{"compound": "LaScPd₂InGa", "space_group": "P2/m", "method": "r²SCAN", "cell length a [Å]": 7.027, "lattice constant b [Å]": 4.582, "c-axis length [Å]": 7.933, "mass density [g/cm3]": 7.558, "mean NN distance [Å]": 2.775, "β angle of the conventional unit cell [deg]": 90.51}
{"compound": "Y₂Au₄In₃", "space_group": "P3̄m1", "method": "PET-OMat-S (machine-learned potential)", "bulk modulus K [GPa]": 74}